Task: estimate the CCSD(T)//ωB97X-D3(BJ) result for the gas-phase dissociation EtCOMe → CH3CH2CO + CH3 (parent molecule: 2-butanone) (remark: not checked against measurements).
Answer: D_0 3.56 eV

Task: estimate the transition-state theory on r2SCAN+rVV10 result for a single Cu adatom on Ru-substituted Mo(110) (Ru in 1/4 of the top layer) (remark: not checked against measurements; the added element's arrangement is assumed).
Answer: rate constant k_hop(25 °C) per path, easiest direction 380000 s⁻¹, rate constant k_hop(100 °C) per path, easiest direction 8.3e+06 s⁻¹, rate constant k_hop(250 °C) per path, easiest direction 2.8e+08 s⁻¹ and rate constant k_hop(400 °C) per path, easiest direction 2e+09 s⁻¹

Task: estimate the harmonic transition-state theory on RPBE//rev-vdW-DF2 result for *CH2NH → *CHNH + *H on t-WSi2(112) (tetragonal phase, Si-terminated).
Answer: lg(k_fwd/s⁻¹) at 200 °C 2.1, lg(k_fwd/s⁻¹) at 300 °C 4.0, lg(k_fwd/s⁻¹) at 400 °C 5.3, log10 k_b (s⁻¹ per site, unit coverages) at 300 °C 5.2 and log10 of the reactive sticking coefficient at 300 °C -3.7

Task: estimate the PBEsol on HSE06 geometries result for a carbon atom occupying an oxygen lattice site paired with hydrogen in an interstitial position in low quartz (SiO2) (charge 0, spin 1/2, about C1 symmetry, nucleus: H with 1 C at 1.08 Å, part of the defect, 1.08 Å from the atom with the most spin).
Answer: ¹H isotropic hyperfine coupling constant -46.2 MHz, ¹H anisotropic hyperfine constant b (A∥ = a + 2b) -17.1 MHz and N↑ − N↓ in the atom's Voronoi cell 0.068 electrons

Task: estimate the BEEF-vdW on rescaled rev-vdW-DF2 geometries result for subsurface H_i beneath Al/Ni-terminated NiAl(110) (10.0 H/nm² adlayer (7 per cell), weakest-bound atom placed in its most stable position 2.15 to 4.3 Å beneath the surface, all others adsorbed) (remark: the same calculation in rev-vdW-DF2 missed its lab check on pure metals).
Answer: energy referenced to hydrogen adsorbed on the surface 0.73 eV

Task: estimate the r2SCAN+rVV10 result for a cobalt atom occupying an aluminum lattice site in ordered In0.75Al0.25As [P-43m] (chemically ordered alloy).
Answer: Q_Bader(Co), q = -1 0.58 e

Q: What does HSE06 (relaxed in HSE06) give for N on O's site in amorphous In-Ga-Zn oxide (In:Ga:Zn = 1:1:4) (at an O site originally bonded to Zn at 1.87 Å, Zn at 1.92 Å, Zn at 1.93 Å, In at 2.24 Å) (remark: a learned potential made the glass; not checked against measurements, and a related check on crystals missed; one site in one model)?
A: The energy change on filling the oxygen vacancy from ½N2 (charge 0 before and -1 after, Fermi level at the conduction band edge, negative if favourable) is 1.11 eV and the energy change on filling the oxygen vacancy from ½N2 (charge +2 before and -1 after, Fermi level at the conduction band edge, negative if favourable) is 0.06 eV.

Q: What does scalar-relativistic r2SCAN give for an isolated neutral C–Si atom pair (lowest-energy state found, separate α and β spatial orbitals)?
A: The net unpaired electron count at an internuclear distance of 0.07 Å is 2, the net unpaired electron count at an internuclear distance of 0.1 Å is 2, the net unpaired electron count at an internuclear distance of 0.125 Å is 2, the net unpaired electron count at an internuclear distance of 0.15 Å is 0.00, the net unpaired electron count at an internuclear distance of 0.2 Å is 0.00 and the net unpaired electron count at an internuclear distance of 0.25 Å is 0.00.

Task: estimate the RPBE on r2SCAN geometries result for ruthenium in an interstitial position in TaTiN2 [I41/amd] (chemically ordered alloy) (remark: not checked against measurements).
Answer: solution energy of Ru relative to bulk Ru 7.60 eV

Q: What does HSE06//r2SCAN+rVV10 give for the surface obtained from bare amorphous HfO2 by removing 7.5 O per nm² and filling the vacated sites with S (simulation cell with a 1.20 nm² cross-section parallel to the surface) (remark: a rebuilt layer, which a real surface needn't reach; one patch of a glass that a learned potential made; the slab may be too thin)?
A: The vacuum level shift relative to the unmodified surface, referenced to the electrostatic potential deep in the slab is 1.12 eV.

Q: What does DFT (r2SCAN) give for interstitial Ni in cubic BAs [F-43m] (neutral) (remark: rough, as an atom is too loosely held to be harmonic)?
A: The radial force constant k_r between Ni and each of its 4 nearest B neighbours is 3.7 eV/Å² and the radial force constant k_r between Ni and each of its 6 nearest As neighbours is 2.6 eV/Å².

Task: estimate the a collision-limit estimate on ωB97M(2)//PBE0-D3(BJ) result for the gas-phase reaction Zn(nacnac)2 → Zn(nacnac) + nacnac (nacnac: N,N'-dimethyl-2,4-pentanediiminato) (remark: not checked against measurements).
Answer: upper-bound log10 k(p→∞) at 200 °C, with k in s⁻¹ -24.0, upper-bound log10 k(p→∞) at 300 °C, with k in s⁻¹ -16.1 and upper-bound log10 k(p→∞) at 400 °C, with k in s⁻¹ -10.5

Task: estimate the harmonic transition-state theory on RPBE//rev-vdW-DF2 result for the dissociation of adsorbed EtCpH into adsorbed EtCp and H on Rh(211) (EtCpH: 1-ethylcyclopentadiene).
Answer: lg(k_fwd/s⁻¹) at 200 °C 7.4, lg(k_fwd/s⁻¹) at 300 °C 8.4, lg(k_fwd/s⁻¹) at 400 °C 9.1, log10 k_b (s⁻¹ per site, unit coverages) at 300 °C 5.1 and log10 of the reactive sticking coefficient at 300 °C -0.1

Task: estimate the ωB97M-V//ωB97X-D3(BJ) result for the gas-phase silylation reaction HfF4 + SiH4 → Hf(SiH3)F3 + HF.
Answer: ratio of the Eckart tunneling-corrected to the uncorrected rate constant for the highest TS at 100 °C 1, ratio of the Eckart tunneling-corrected to the uncorrected rate constant for the highest TS at 200 °C 1, ratio of the Eckart tunneling-corrected to the uncorrected rate constant for the highest TS at 300 °C 1 and ratio of the Eckart tunneling-corrected to the uncorrected rate constant for the highest TS at 400 °C 1

Task: estimate the optB88-vdW//rev-vdW-DF2 result for SiHCH3 on Si-terminated CoSi2(111) (remark: the same calculation in rev-vdW-DF2 missed its lab check).
Answer: formation energy w.r.t. CH4(g) + SiH4(g) + H2(g) -0.57 eV

Task: estimate the hybrid DFT (HSE06) result for complex of one oxygen vacancy and 2 fluorine atoms near the a-HfO2/a-In3GaZn2O8 interface (0.0 Å from interface 2 on the amorphous HfO2 side) (remark: one site in one model).
Answer: spin-only total magnetic moment of the supercell, charge state 0 0.00 μB

Q: What does DFT (r2SCAN) give for an O atom (bonded to 3 In and 1 Zn; 2.70 Å from the defect) at interstitial H (charge +1; as a hydroxyl; nearest metals Zn at 2.4 Å, In at 2.5 Å, Zn at 2.5 Å, In at 2.6 Å and In at 2.6 Å) in amorphous multicomponent oxide with In, Ga and Zn cations in a mole ratio of 4:2:3 (remark: such values missed their lab check; a learned potential made the glass)?
A: The C_Q (e²qQ/h) of ¹⁷O is 2.34 MHz and the quadrupolar asymmetry parameter η_Q is 0.40.

Q: What does rev-vdW-DF2//r2SCAN+rVV10 give for the reaction Zr* + 4 F* + 4 HI(g) → Zr vacancy + ZrI4(g) + 4 HF(g) at a top Zr atom (originally bonded to 6 F) on (100) surface of β-ZrF4 (simulation cell with a 1.54 nm² cross-section parallel to the surface) (remark: r2SCAN+rVV10 missed its lab check on which materials etch)?
A: The total reaction energy per atom removed is 3.88 eV.

Task: estimate the RPBE result for a chlorine atom occupying a rhodium lattice site in AlRh [Pm-3m] (remark: not checked against measurements).
Answer: relative formation energy of Cl (most stable site = 0) under extreme Rh-rich conditions, at which a native defect forms at no energy cost 1.53 eV, relative formation energy of Cl (most stable site = 0) under extreme Al-rich conditions, at which a native defect forms at no energy cost 0.00 eV and formation energy relative to the most stable Cl site, at the midpoint of the chemical potential range 0.02 eV

Task: estimate the HSE06 on r2SCAN geometries result for an O atom (bonded to 3 In at 2.04 to 2.08 Å) in InGaZnO4 (amorphous, quench rate = 270 K/ps) (melt-quench model no. 2, without defects) (remark: such values missed their lab check; a learned potential made the glass).
Answer: C_Q (e²qQ/h) of ¹⁷O 4.86 MHz

Q: What does r2SCAN+rVV10 give for K_ad on free-standing ML 2H-WS2?
A: The q at E_F = E_VBM + E_g/2 is 1 e.

Task: estimate the hybrid DFT (HSE06) result for substitutional F on the O site in amorphous Ga-Zn-O (Ga:Zn = 1:1) (O site, d(Ga–O) = 1.83, 1.84 Å and d(Zn–O) = 1.98 Å in the defect-free cell) (remark: a learned potential made the glass; not checked against measurements; one site in one model).
Answer: energy change on filling the oxygen vacancy from ½F2 (charge 0 before and +1 after, Fermi level at the conduction band edge, negative if favourable) -3.60 eV and energy change on filling the oxygen vacancy from ½F2 (charge +2 before and +1 after, Fermi level at the conduction band edge, negative if favourable) -5.59 eV

Task: estimate the HSE06 (partly with r2SCAN force constants) + T-matrix result for an arsenic atom occupying an oxygen lattice site in sapphire (Al2O3) (q = -1) (remark: not checked against measurements; the defect's scattering is probably a little low; a weak resonance can come from the cell's size).
Answer: ν_res for phonon scattering 3.4 THz

Task: estimate the hybrid DFT (HSE06) result for titanium in an interstitial position in YAG (Al5Y3O12) (remark: a lower state may be missing; a further charge may be stable; this method missed its lab check).
Answer: highest stable charge state 4 e